Calculated properties

crystal & space group & observed & method & result \\
\hline
modified spinel Zn$_2$SiO$_4$ & - & Zn2SiO4 (willemite, R-3): band gap = 5.4 eV & GW (G0W0 from r²SCAN) & theoretical least direct gap 5.15 eV; quasiparticle weight at valence top 0.79; quasiparticle weight at conduction bottom 0.85; theoretical band gap with spin-orbit coupling 4.94 eV; theoretical least direct gap with spin-orbit coupling 5.15 eV \\
Ta-Ru-Ir-Zn compound TaRuIrZn & F$\bar{4}$3m & - & HSE & theoretical least direct gap 0.22 eV; theoretical band gap with spin-orbit coupling 0.19 eV; theoretical least direct gap with spin-orbit coupling 0.27 eV \\
C13H13AgN4O4S & P-1 & - & HSE & theoretical least direct gap 3.89 eV; theoretical band gap with spin-orbit coupling 3.85 eV \\
YGeF$_7$ & P2$_1$/c & - & HSE & theoretical least direct gap 8.71 eV; theoretical band gap with spin-orbit coupling 8.70 eV \\
KCuPO$_4$ & Cmce & - & HSE & theoretical least direct gap 4.05 eV \\
Mn$_3$Ta$_2$O$_8$ (manganese tantalum oxide) & I4$_1$/a & - & r²SCAN+U & theoretical least direct gap 2.93 eV; theoretical band gap with spin-orbit coupling 2.88 eV \\
imiterite (Ag$_2$HgS$_2$) & - & - & HSE & theoretical least direct gap 1.46 eV; theoretical band gap with spin-orbit coupling 1.45 eV; theoretical least direct gap with spin-orbit coupling 1.45 eV \\
C6H5N3O4 & P-1 & - & HSE & theoretical least direct gap 3.26 eV; theoretical band gap with spin-orbit coupling 3.25 eV \\